{"compound": "Li2TaNbO6", "space_group": "R-3", "method": "PBE", "bulk modulus B [GPa]": 143}
{"compound": "AlB3N2P2", "space_group": "Imm2", "method": "PET-OMat-S (machine-learned potential)", "bulk modulus B [GPa]": 37}
{"compound": "Mn3Fe", "space_group": "Pm-3m", "method": "MEAM (force field)", "bulk modulus B [GPa]": 145}
{"compound": "trigonal In2PSb", "space_group": "P3m1, trigonal", "method": "PET-OMat-S+D3(BJ) (machine-learned potential)", "bulk modulus B [GPa]": 49}